| formula | space group | case | theory | remark | result | lab value |
|---|---|---|---|---|---|---|
| MnSi on Si(110), with segregated Pt | - | - | r2SCAN meta-GGA | - | interfacial energy 0.85 J/m² | - |
| 2H-CuInO2 | P63/mmc | Mg on In's site, in the growth that favours it most | r2SCAN with HSE06 band edges | further charges may be stable | defect formation energy at mid-gap 0.48 eV | - |
| ZnMoO4 | C2/c | holes | HSE06 with spin–orbit coupling | - | absolute Seebeck coefficient S(T = 600 K) at doping level N = 1e+18 cm⁻³ 775 uV/K; absolute Seebeck coefficient S(T = 600 K) at doping level N = 1e+19 cm⁻³ 577 uV/K; absolute Seebeck coefficient S(T = 600 K) at doping level N = 1e+20 cm⁻³ 381 uV/K; absolute Seebeck coefficient S(T = 600 K) at doping level N = 1e+21 cm⁻³ 200 uV/K | - |
| Ag2 Au1 Cu1 | P4/nmm | Mössbauer hyperfine parameters of 197Au | r2SCAN meta-GGA | - | quadrupole splitting (QS) at the Au site 0.11 mm/s | - |
| Cd1 In4 Sb4 Se1 | R3m | negative charge carriers (e⁻) | HSE06 with spin–orbit coupling | - | peak thermoelectric power factor per relaxation time at 600 K for a thermopower magnitude of 100 μV/K or more 1.6 ×10¹⁰ W/(m K² s); peak thermoelectric power factor per relaxation time at 900 K for a thermopower magnitude of 100 μV/K or more 3.6 ×10¹⁰ W/(m K² s) | - |
| α-quartz GeO2 | P3121 | vacancy of O next to a vacancy of O | HSE06 hybrid DFT | shallow levels aren't counted | q_min (most negative stable charge) -2 e | - |
| Lu1 O2 Rb1 | R3̄m | Rbᵢ, in the growth that favours it most | r2SCAN with HSE06 band edges | - | defect formation energy at mid-gap 4.37 eV | - |
| copper(111) coating on Sr-terminated strontium molybdate(IV) (001) | - | - | r2SCAN+rVV10 | - | interface distance d_int 2.98 Å | - |
| Fe3Ni7 | C2/m | - | r2SCAN with spin–orbit coupling | - | magnetocrystalline anisotropy energy per unit volume 0.20 MJ/m³; MAE 0.014 meV per magnetic atom; anisotropy field 0.33 T; κ (magnetic hardness) 0.33; theoretical maximum energy product 314 kJ/m³ | Fe0.3Ni0.7 (alloy, fcc, Fm-3m): magnetic anisotropy constant = 0.00068 MJ/m³ (287 K, K1; nominal composition) |
| a-Si₄₀N₄₀O₂₀ | - | Ba_{Si}, mean over sites | r2SCAN meta-GGA | the same calculation in HSE06 failed its lab check in oxides; a learned potential made the glass | (0/2-) defect level above the top of the valence band 0.97 eV | - |
| Cr4 Ir2 Rh3 | C2/m | Mössbauer hyperfine parameters of 193Ir | r2SCAN meta-GGA | - | quadrupole splitting (QS) at the Ir site 1.00 mm/s; zz component of the Ir electric-field-gradient tensor in its principal axis system 6.44 ×10²¹ V/m²; η_Q(Ir) 0.26 | - |
| Al1 Ni1 Pd1 Pt1 | Pmmm | - | r2SCAN with spin–orbit coupling | - | Ni orbital magnetic moment (spin quantization axis along c) 0.040 μ_B; Pd orbital magnetic moment (spin quantization axis along c) 0.008 μ_B; Al orbital magnetic moment (spin quantization axis along c) 0.000 μ_B; Ni orbital moment for magnetization along the b axis 0.001 μ_B | - |